an optimally tuned hybrid gives La2SmO3I3 [Cmme] (remark: 4f levels left out) a calculated electronic band gap of 6.00 eV.
DFT-HSE06 gives AgGePH₃Br₃ [Cc] a calculated electronic band gap of 3.32 eV.
DFT-HSE06 gives NaLiAl3SbTe4 [P1] a calculated electronic band gap of 2.71 eV.
DFT-HSE06 predicts that Mg₅CdSn₆As₁₂ [I-4] has a calculated electronic band gap of 0.72 eV.
DFT-HSE06 predicts that orthorhombic LuAP has a calculated electronic band gap of 7.71 eV.
DFT-HSE06 predicts that VSbO₅ [P2₁/c] has a calculated electronic band gap of 2.58 eV.
DFT-HSE06 gives Ag₂HgSiO₄ [Fmm2] a calculated electronic band gap of 1.17 eV.
DFT-HSE06 predicts that CaLa₂Te₄ [R-3m] has a calculated electronic band gap of 1.86 eV.